Simulation summary

According to r2SCAN+U, rhombohedral Cs₃Mo₂F₉ in R3m has a magnetization M of 0.00 μ_B/atom.
According to G0W0 from r2SCAN, Cr2O3 in R-3c has a minimum direct quasiparticle gap within a single spin channel (G_0W_0, r²SCAN starting point) of 3.50 eV, a splitting between majority- and minority-spin conduction band minima in r²SCAN-based G0W0 of 0.00 eV, a G0W0 quasiparticle band gap (r2SCAN starting point) of 3.45 eV and a VBM spin splitting from G0W0 with an r2SCAN starting point of 0.00 eV. Experimentally, Cr2O3 (R-3c) has a band gap of 3.5 eV (eskolaite).
At the r²SCAN level, monoclinic Li₂Be₃GeN₄ in C2/m shows a D_calc of 3.25 g/cc and a cohesive energy E_c of 4.66 eV atom⁻¹.
According to r²SCAN, cubic LiCa₂Ga in Fm3̄m has an enthalpy of formation of -0.31 eV atom⁻¹.
According to r2SCAN+rVV10, tetragonal Na₂CdGeSe₄ in I4̄ has a D_calc of 4.10 g/cc, an E_compound − E_competing phases of 27 meV/atom and a cohesive energy E_c of 3.13 eV atom⁻¹.
According to HSE06+D3, orthorhombic BaSiOTeSe in Pna2₁ has a volume per atom of 25.1 Å³/atom.
At the r2SCAN+U level, orthorhombic Sr₂MnO₂(BO₃) in Ima2 shows a maximum altermagnetic spin splitting of 0.10 eV, a mean altermagnetic band splitting of 0.010 eV and an energy gain of the most stable altermagnetic configuration over the lowest non-altermagnetic one of 0.0 meV per magnetic atom.
At the HSE06 level, rhombohedral Ge₄As₂Te₇ in R3̄m shows a theoretical VBM–CBM gap of 0.32 eV.